{"compound": "luzonite-type Ga3AlAs4", "system": "ruthenium atom occupying a gallium lattice site (Ru(Ga)), ordered alloy", "method": "DD-RSH-CAM", "r_min(Ru–As), charge state q = +1 [Å]": 2.36, "ruthenium displacement from the lattice site in the +1 charge state [Å]": 0.02, "r_min(Ru–As), charge state q = 0 [Å]": 2.38, "ruthenium displacement from the lattice site in the 0 charge state [Å]": 0.12, "r_min(Ru–As), charge state q = -1 [Å]": 2.42, "ruthenium displacement from the lattice site in the -1 charge state [Å]": 0.01}
{"compound": "hydroxyl-covered wurtzite-type ZnO(0001) bearing 5.6 bridge-bonded OH groups per square nanometer", "system": "B atom (in B2H6; bonded to 4 H) of reacted B2H6 (rearranged), surface coverage 0.92 nm⁻²", "method": "HSE06 ΔSCF on r²SCAN+rVV10 geometries", "remark": "not checked against measurements; the slab has an unscreened polarization field; other products may be lower", "B 1s binding energy minus that of B bonded to 4 H and B in gaseous B2H6 [eV]": -4.79}
{"compound": "Ni atom inserted into amorphous LaAlO3", "system": "charge state 0, averaged over the lowest-energy site in each cell", "method": "r2SCAN meta-GGA", "remark": "this method missed its lab check; a learned potential made the glass", "dNN of Ni [Å]": 1.81}
{"compound": "ScAl", "space_group": "Pm-3m", "system": "K migration by the vacancy mechanism, on Sc's site, paired with a vacancy of Sc", "method": "PBEsol on r²SCAN geometries", "remark": "not checked against measurements; the whole cell distorts, so it may depend on the cell's size; an upper bound; activation energies built on it missed their lab check", "migration energy for three-dimensional diffusion [eV]": 1.92, "highest saddle-point energy for solute jumps, relative to the most stable solute–vacancy pair [eV]": 1.22}
{"compound": "reaction Ni(iPr-dad)* → Ni(CH3CH(CH2)NCHCHNCH(CH3)CH3)* + H* on Al-terminated NiAl(100)", "system": "iPr-dad: 1,4-diisopropyl-1,4-diazabutadiene", "method": "RPBE//rev-vdW-DF2", "remark": "this method puts whole depositions too far uphill", "reaction energy at infinite separation of the adsorbed species [eV]": -0.48}
{"compound": "6-fold site of α-AlF3(01-12)", "system": "reaction Al* + 3 F* + 2 N2H4(g) → Al vacancy + AlF3(N2H4)2(g) at a top Al atom (originally bonded to 6 F), 1.92 nm² supercell", "method": "r²SCAN+rVV10", "remark": "not checked against measurements", "net reaction energy per atom removed [eV]": 2.73}
{"compound": "Cu-site Zr in amorphous Cu50Zr50", "system": "arithmetic mean over sites", "method": "r2SCAN meta-GGA", "remark": "a learned potential made the glass", "Bader effective charge of Zr, positive for electron loss [e]": 0.19, "V_Bader(Zr) [Å³]": 19.6, "on-site magnetic moment of Zr [μ_B]": 0, "dNN of Zr [Å]": 2.60}
{"compound": "Pca2₁ Hf0.5Zr0.5O2 with 6.25% Sn on the cation sites", "system": "0% biaxial strain relative to the polar phase's (111) plane, lowest-energy orientation for this phase, one Hf15Zr15Sn2O64 SQS cell", "method": "DFT (PBEsol)", "remark": "not checked against measurements", "shortest cell edge in the pseudocubic setting [Å]": 5.031, "intermediate edge length of the pseudocubic cell [Å]": 5.057, "long-axis lattice parameter of the pseudocubic cell [Å]": 5.250}
{"compound": "Cu(111) (clean surface)", "system": "O atom (bonded to 3 Cu of the surface; one of 2 alike) of the adsorbed product of the step O2 → O* + O* (O2 dissociates at its O-O bond), surface coverage 1.14 nm⁻²", "method": "PBEsol ΔSCF on r²SCAN+rVV10 geometries", "remark": "the product may have lower forms", "binding energy of the O 1s photoemission line (zero at the Fermi level, calibrated using one measured line) [eV]": 529.33}
{"compound": "H at an interstitial site in low-density amorphous InGaZnO4, ρ = 5.53 g cm⁻³", "system": "averaged across samples", "method": "DD-PBE0 + transition-state theory with r²SCAN prefactors", "remark": "a learned potential made the glass; the activation energy is too high, to judge by measurements", "base-10 logarithm of the defect diffusivity in cm²/s at 100 °C, Fermi energy at the conduction band edge, with trapping at charge -1": -21.0}
{"compound": "InGaAs2", "system": "Ga knock-on, CuAu-ordered zinc blende, PKA bonded to 4 As, 144-atom supercell, 0 K, recoil along [-0.75 1 0.93], 65° from the nearest bond direction, impact parameter 2.0 Å to the In atom 3.6 Å ahead", "method": "r²SCAN molecular dynamics", "remark": "not checked against measurements", "total formation energy of the relaxed defects left by a recoil of 8.29 eV [eV]": 4.65}
{"compound": "Si(111), with one H on each top Si atom", "system": "etch step (*Si)GeH(OH)2 + H(g) → *Si• + GeH2(OH)2(g) (H• breaking the last Ge-Si back bond, from the Ge side), 1.15 nm² cell", "method": "r²SCAN+rVV10", "remark": "its k-points omit Γ, so the gap may be too wide", "computed energy gap Eg of the thin slab with its surface states prior to the reaction [eV]": 1.43, "computed thin-slab band gap including surface states after the reaction step and removal of any gaseous product [eV]": 1.10}
{"compound": "gaseous IrHF3", "system": "name: trifluorohydridoiridium", "method": "G0W0@ωB97X-D3(BJ)//ωB97X-D3(BJ)", "remark": "not checked against measurements", "EB of occupied level 7 (numbered from the HOMO, degenerate levels grouped) [eV]": 15.3, "EB of occupied level 8 (numbered from the HOMO, degenerate levels grouped) [eV]": 15.6, "EB of occupied level 9 (numbered from the HOMO, degenerate levels grouped) [eV]": 15.7, "EB of occupied level 10 (numbered from the HOMO, degenerate levels grouped) [eV]": 15.7, "EB of occupied level 11 (numbered from the HOMO, degenerate levels grouped) [eV]": 16.1, "EB of occupied level 12 (numbered from the HOMO, degenerate levels grouped) [eV]": 16.5}
{"compound": "6-layer stack of BN in Ab Ca Ab Bc Ca Ab stacking", "system": "stacking listed bottom to top, anions in uppercase", "method": "rev-vdW-DF2", "remark": "not checked against measurements", "change in average atomic-site electrostatic potential from layer 1 to layer 2 (numbered from the bottom up) [mV]": -102.9, "change in average atomic-site electrostatic potential from layer 2 to layer 3 (numbered from the bottom up) [mV]": 138.0, "change in average atomic-site electrostatic potential from layer 3 to layer 4 (numbered from the bottom up) [mV]": 141.9, "change in average atomic-site electrostatic potential from layer 4 to layer 5 (numbered from the bottom up) [mV]": 140.0, "change in average atomic-site electrostatic potential from layer 5 to layer 6 (numbered from the bottom up) [mV]": 108.0}
{"compound": "interstitial H near the interface of HfO2 on GaAs(110)", "system": "0.2 Å into the GaAs from interface 2, the lower (110) face of GaAs against HfO2, bonded to 1 O at charge +1, bonded to 2 Hf at charge -1", "method": "r2SCAN meta-GGA", "remark": "one site in one model; its depth differs with its charge; the same calculation in HSE06 missed its lab check", "ε(+1/-1) − E_VBM, GaAs [eV]": 0.36}
{"compound": "amorphous phase of In-Ga-Zn-O with 3:1:1 cation stoichiometry", "system": "O atom (bonded to 3 In and 2 Zn; to 3 In and 1 Zn without the defect; 2.79 Å from the defect) at an O vacancy holding two H (charge 0; as two H on metals; the missing O was bonded to 3 In and 1 Zn; nearest metals In at 2.1 Å, In at 2.1 Å, Zn at 2.3 Å, In at 2.5 Å and Zn at 2.9 Å)", "method": "LAK on r²SCAN geometries", "remark": "such values missed their lab check; a learned potential made the glass", "nuclear quadrupole coupling constant C_Q of ¹⁷O [MHz]": -1.26}
{"compound": "Si dangling bond (backed by three C) with added NH2 near the interface of Al2O3 on 4H-SiC(0001)", "system": "0.9 Å inside 4H-SiC from interface 1, Al2O3/4H-SiC on the (0001) Si face", "method": "r2SCAN meta-GGA", "remark": "one site in one model; the site was built around H, so may be tight; a lower structure may be missing; the passivant also bonds to other atoms; its depth differs with its charge; not checked against measurements", "passivation reaction energy (negative if exothermic) exchanging atoms with N2 molecules and H2 molecules (Fermi level at mid-gap of 4H-SiC) [eV]": -2.29, "passivation energy E_pass (NH3 in, 1/2 H2 out, negative = exothermic) at midgap Fermi level of 4H-SiC [eV]": -1.30}
{"compound": "the reactant complex of the gas-phase ligand exchange Sc(CH3)2Br + Al(CH3)3 → Sc(CH3)3 + Al(CH3)2Br", "system": "singlet", "method": "ωB97M-V//ωB97X-D3(BJ)", "remark": "not checked against measurements", "enthalpy at 298 K with respect to the infinitely separated reactants [kJ/mol]": -168.2}
{"compound": "EtNH2 adsorbed on bare monoclinic HfO2(-111)", "system": "intact molecule, surface coverage 0.76 nm^-2", "method": "r²SCAN+rVV10", "adsorbate net charge from Bader analysis [e]": 0.07, "adsorption-induced vacuum level shift [eV]": -0.62}
{"compound": "ZnTe", "system": "tin atom occupying a zinc lattice site (Sn(Zn)), lowest formation energy configuration for each q", "method": "DD-r²SCAN", "remark": "not checked against measurements", "relaxation volume for q = +2, EF at the VBM [Å³]": 25.6, "relaxation volume of the defect with charge +2, electron chemical potential at the CBM [Å³]": 59.4, "rate of change of the formation energy with equibiaxial tensile strain in (001), charge +2, Fermi level at the top of the valence band [meV/%]": -74, "strain sensitivity of the charged-state formation energy at the VBM, q = +2, uniaxial tensile stress along [110], signed per unit tensile strain [meV/%]": -37}
{"compound": "amorphous In-Zn-O with In:Zn = 2:1", "system": "In atom (bonded to 5 O at 2.09 to 2.24 Å), defect-free quenched configuration #5", "method": "r2SCAN meta-GGA", "remark": "such values missed their lab check, which had only other elements; a learned potential made the glass", "¹¹⁵In C_Q [MHz]": 187, "electric field gradient asymmetry parameter": 0.57}
{"compound": "wurtzite InN", "space_group": "P63mc", "system": "Ta on In's site, charge +2, no free-carrier scattering, 1e20 defects/cm³, averaged over directions", "method": "r²SCAN + T-matrix and Boltzmann transport", "remark": "this method missed its lab check on dopants that give free carriers; the defect's scattering is probably a little low", "lattice thermal conductivity at 300 K with defect scattering from force-constant changes only [W/(m·K)]": 71.2}
{"compound": "Al(N(CH3)2)F2 on the Al/Ru-terminated RuAl(110) surface", "method": "r²SCAN+rVV10//rev-vdW-DF2", "remark": "the same calculation in rev-vdW-DF2 missed its lab check; the slab's lower magnetic state isn't used", "adsorption energy, with more negative values meaning stronger binding [eV]": -2.60, "formation energy relative to Al(s), CH4(g), NH3(g), HF(g) and H2(g) [eV]": -3.39}
{"compound": "SiCl2N(CH3)2 adsorbed on Si-terminated Mo5Si3(110)", "method": "rev-vdW-DF2", "minimum bond length from adsorbed-species nitrogen to surface molybdenum [Å]": 2.44, "minimum bond length from adsorbed-species silicon to surface molybdenum [Å]": 2.47, "internal C-N bond length of the adsorbate [Å]": 1.49, "internal N-Si bond length of the adsorbate [Å]": 1.83, "d_max(Si-Cl) within the adsorbate [Å]": 2.13}
{"compound": "bare C54-TiSi2(001)", "system": "surface Ti atom (bonded to 8 Si, and to C of the adsorbate; 0.1 Å below the adsorbate-free surface's top heavy atom; one of 2 alike) beside reacted CF2 (split into CF (on Si and Ti) and F (on Ti)), coverage 0.64 per nm²", "method": "r²SCAN ΔSCF on r²SCAN+rVV10 geometries", "remark": "its lab check passed, but had no case like this; the thin slab distorts; the surface is metastable, as it has a lower form; other products may be lower", "Ti 2p3/2 chemical shift referenced to the substrate's own Ti 2p3/2 line [eV]": 0.43, "Ti 2p3/2 core-level shift excluding final-state screening, relative to the same line of the substrate [eV]": 0.75, "final-state term of ΔEB(Ti 2p3/2) relative to the substrate peak [eV]": -0.32}
{"compound": "aqueous-phase Si–F bond cleavage by H2O in a Si(SiH3)3–F cluster representing silicon after halogen etching", "system": "associative pathway in pure water, 4 extra explicit H2O", "method": "ωB97M-V/C-PCM//B3LYP-D4", "remark": "this method missed its lab check; the change with temperature is unreliable", "log10 of the Eyring rate constant per bond (s⁻¹) in pure water at 80 °C": -2.0, "log10 of the Eyring rate constant per bond (s⁻¹) in pure water at 160 °C": -1.1}
{"compound": "AlP (F-43m) at 6.25% Be occupancy of the Al site (1.5×10²¹ Be atoms per cm³)", "system": "neutral dopants on a regular lattice, r2SCAN cell of the dopant-free crystal, SOC off", "method": "HSE06 on r²SCAN geometries", "remark": "not checked against measurements", "no. of itinerant holes per dopant atom": 1, "computed band gap of the pristine host [eV]": 2.284}
{"compound": "amorphous InGaZn4O7 capped with amorphous Al2O3", "system": "O atom (bonded to 2 Al at 1.77 to 1.88 Å and 1 Ga at 1.85 Å; 4.7 Å from the defect's centre; 0.5 Å into the amorphous Al2O3 from the interface) at an O vacancy (charge 0; 1.4 Å into the amorphous InGaZn4O7 from the interface) in a stack", "method": "HSE06 hybrid DFT", "remark": "one small model of the interface", "ground-state O partial charge from intrinsic atomic orbitals [e]": -0.85}
{"compound": "Σ5 (310)[001] symmetric tilt grain boundary in bcc Mo", "system": "0 K tensile test along the GB normal without lateral cell relaxation, 520 eV cutoff, 52-site bicrystal with a minimum width of 5.2 Å and a boundary every 13 Å", "method": "r2SCAN meta-GGA", "remark": "not checked against measurements; usually a few % past an instability", "ideal tensile strength (ITS, max. normal stress) [GPa]": 30.9}
{"compound": "amorphous TiSi2O6", "system": "reaction Si-O + H2O → Si-OH + H-O of one molecule with one Si-O bond, at one 1.61 Å bond picked as typical, with the attacked Si bonded to 4 O, and the leaving O to 1 Si and 1 Ti at an angle of 139° to the bond", "method": "transition-state theory on r²SCAN+rVV10", "remark": "not checked against measurements; a learned potential made the glass; other bonds change too; the search is unsure in glasses with a metal; the attacked bond doesn't fully break; a higher saddle may lie on the way; no tunnelling or back reaction", "decadic logarithm of the rate coefficient in s⁻¹ for a molecule in the site neighbouring the bond at 400 °C": 0.3, "decadic logarithm of the rate coefficient in s⁻¹ for a molecule in the site neighbouring the bond at 900 °C": 4.6}
{"compound": "NbP", "space_group": "I41md", "system": "free-standing 0.67 nm thick (100) film, 4 atomic layers, with 2.6 H atoms/nm² adsorbed in an ordered layer on the top face, 300 K, current along [010]", "method": "r2SCAN meta-GGA", "remark": "not checked against measurements", "ballistic electrical conductance per unit transverse length [G₀/nm]": 3.16, "conductance per unit cross-section in the ballistic limit [×10¹⁵ S/m²]": 0.365, "ratio of ballistic conductance per cross-sectional area to that of the bulk": 6.05, "conductivity ratio σ/σ_bulk assuming equal, constant relaxation times": 2.97, "ballistic conductance normalized to the clean-film value in the same crystallographic direction": 0.772}
{"compound": "two-dimensional NbOCl2 monolayer with the NbOI2-type lattice", "system": "-1% in-plane biaxial strain, coherent polarization reversal, lattice parameters held fixed", "method": "HSE06 on r²SCAN+rVV10 geometries", "remark": "not checked against measurements; not at this method's own saddle", "switching barrier [meV per 8-atom cell]": 16.11}